{"formula": "La2Ga6Al", "sg": "P-3m1", "xc": "r²SCAN", "shear modulus [GPa]": 47, "elastic modulus (E) [GPa]": 117}
{"formula": "ZnMoO4", "sg": "P2/c", "xc": "r2SCAN+U", "shear modulus [GPa]": 40, "elastic modulus (E) [GPa]": 110}
{"formula": "CuPt2Se4", "sg": "Fd-3m", "xc": "HSE06", "calculated energy band gap [eV]": 0.00}
{"formula": "Ba3PdCd3", "sg": "C2/m", "case": "(10-1) slab", "xc": "r²SCAN", "electron work function [eV]": 2.53}
{"formula": "Ba3Nb2O8", "sg": "R-3", "xc": "r²SCAN", "high-frequency dielectric constant ε∞ (r2SCAN)": 3.55}
{"formula": "KErW2O8", "sg": "C2/c", "case": "neutral W vacancy, W-rich", "xc": "r²SCAN", "defect formation enthalpy ΔHf [eV]": 13.55}
{"formula": "CaAcHg2", "sg": "Fm-3m", "xc": "r²SCAN", "ΔEf [eV per atom]": -0.62}
{"formula": "Ga2SiS", "sg": "P-4m2", "xc": "HSE06 with spin-orbit coupling", "calculated energy band gap [eV]": 1.03}
{"formula": "BaCaSi", "sg": "Pnma", "case": "temperature: 300, carriers: electrons, doping: 19", "xc": "r²SCAN", "thermoelectric power factor (PF) anisotropy ratio, best/worst axis, with electron doping optimised for the best axis (AMSET, T = 300 K)": 2.9, "peak n-type ZT at 300 K with an assumed lattice thermal conductivity": 0.18, "conduction-band deformation potential [eV]": 3.6, "AMSET input high-frequency relative permittivity": 14.1, "static dielectric constant εs (AMSET input)": 30.0}
{"formula": "Zn5TeS4", "sg": "I-4m2", "case": "(101) slab", "xc": "r2SCAN+rVV10", "remark": "may be polar", "E_surf [J m-2]": 0.66}
{"formula": "NaCl-type ScSe", "xc": "r2SCAN, harmonic", "lowest Γ-point optical phonon frequency (r2SCAN, negative if imaginary) [1/cm]": 237, "max. phonon frequency at q = 0 (r2SCAN, without NAC) [1/cm]": 237, "lowest r2SCAN phonon frequency at zone-boundary points q = G/2 (negative if imaginary) [1/cm]": 38, "largest imaginary phonon frequency (r2SCAN, given as negative, 0 if none) [1/cm]": 0, "highest phonon frequency calculated with r2SCAN [1/cm]": 239, "average phonon frequency ⟨ω⟩ calculated with r2SCAN [1/cm]": 154}
{"formula": "V7O13", "sg": "P-1", "xc": "r2SCAN+U", "shear modulus [GPa]": 94, "elastic modulus (E) [GPa]": 245}
{"formula": "NaTaSb2", "sg": "R-3m", "xc": "r2SCAN+rVV10", "shear modulus [GPa]": 14, "elastic modulus (E) [GPa]": 38}
{"formula": "CaMn(CO3)2", "sg": "R-3", "xc": "r2SCAN+rVV10", "ρ [g/cm3]": 3.24, "energy relative to competing phases [meV/atom]": 4, "atomization energy per atom [eV per atom]": 5.95, "expt.": "density 3.12 g/cm³ (kutnahorite, dolomite type, specific gravity)"}
{"formula": "Ba3Fe2TiO8", "sg": "Ama2", "xc": "r2SCAN+U", "shear modulus [GPa]": 62, "elastic modulus (E) [GPa]": 156}
{"formula": "CaGdO2", "sg": "R-3m", "case": "interstitial C atom", "xc": "r²SCAN", "change in total magnetic moment of the cell on adding one C atom [μB]": 0.42}
{"formula": "ZrCoGa", "sg": "Imma", "xc": "r²SCAN", "atomic volume [Å³/atom]": 15.5}
{"formula": "ScV2Al20", "sg": "Fd-3m", "xc": "r²SCAN", "bulk modulus K [GPa]": 103}
{"formula": "Ti8ON", "sg": "P4/mmm", "xc": "r²SCAN", "ΔEf [eV per atom]": -0.95}
{"formula": "AgOCN", "sg": "P2_1/m", "xc": "r2SCAN+rVV10", "ρ [g/cm3]": 4.44, "energy relative to competing phases [meV/atom]": 241, "atomization energy per atom [eV per atom]": 4.92, "expt.": "density 4 g/cm³ (cyanate)"}
{"formula": "W3MoS8", "sg": "P-6m2", "xc": "r²SCAN", "bulk modulus K [GPa]": 43}
{"formula": "Zr15SbO32", "sg": "P1", "xc": "PBE0", "ΔEf [eV per atom]": -3.45}
{"formula": "zincblende MgO", "xc": "r²SCAN", "ρ [g/cm3]": 2.83, "atomization energy per atom [eV per atom]": 5.11, "expt.": "MgO (Fm-3m): density 3.58 g/cm³ (Irtran 5), cohesive energy 5.2 eV per atom (from formation heats)"}
{"formula": "NbAs", "sg": "I4_1md", "xc": "RPBE", "O adsorption energy (RPBE) [eV]": -1.724}